When an In atom (bonded to 5 O and 1 H; to 6 O without the defect; 2.44 Å from the defect) at an O vacancy with one H 4.2 Å away (charge +1; as H on metal; the missing O was bonded to 3 In and 1 Zn; the metals nearest to the vacant site are In at 2.0 Å, In at 2.3 Å, In at 2.5 Å, Zn at 2.6 Å and Zn at 2.6 Å) in amorphous In-Zn oxide (In:Zn = 1:1) is calculated with LAK on r2SCAN geometries (remark: such values missed their lab check, which had only other elements; a learned potential made the glass), the nuclear quadrupole interaction constant C_Q(¹¹⁵In) is -354 MHz.
When an In atom (bonded to 6 O; 3.30 Å from the defect) at an O vacancy (charge +2; the missing O was bonded to 3 Ga; nearest metals Ga at 2.2 Å, Ga at 2.5 Å, Ga at 2.6 Å, Ga at 2.8 Å and Ga at 3.1 Å) in amorphous InGaO_x (In/Ga = 2/1) is calculated with HSE06 on r2SCAN geometries (remark: such values missed their lab check, which had only other elements; a learned potential made the glass; the structure isn't a minimum in HSE06; the sign means little, as η is near 1), the nuclear quadrupole interaction constant C_Q(¹¹⁵In) is -164 MHz.
We ran HSE06 on r2SCAN geometries on an In atom (with a share of the trapped electrons; neighbours O at 2.10, 2.16, 2.25 and 2.35 Å; nearest metal In at 2.94 Å; 1.9 Å from the defect) at an O vacancy with one H 2.4 Å away (charge -1; as H on metal; the missing O was bonded to 1 In, 1 Ga and 2 Zn; the metals nearest to the vacant site are In at 1.7 Å, In at 1.9 Å, Ga at 2.5 Å, In at 2.5 Å and In at 3.4 Å) in amorphous InGaZnO_x (In/Ga/Zn molar ratio 3/2/1) (remark: such values missed their lab check, which had only other elements; a learned potential made the glass; it may ionize in a larger cell; metals trap two of the electrons, and in HSE06 such forms are almost never as stable as charge +1; the sign means little, as η is near 1) and found that its nuclear quadrupole interaction constant C_Q(¹¹⁵In) is -235 MHz and its asymmetry parameter of the nuclear quadrupole interaction is 0.86.
We ran r2SCAN meta-GGA on an In atom (bonded to 6 O; 2.84 Å from the defect) at two interstitial H from a split H2 (charge 0; as one H on metal and a hydroxyl; the metals nearest to either H are In at 1.7 Å, In at 2.7 Å, In at 2.8 Å, In at 2.9 Å and In at 3.2 Å) in amorphous-phase In2O3 (remark: such values missed their lab check, which had only other elements; a learned potential made the glass; includes a lasting rearrangement of the glass) and found that its nuclear quadrupole interaction constant C_Q(¹¹⁵In) is -284 MHz and its asymmetry parameter of the nuclear quadrupole interaction is 0.38.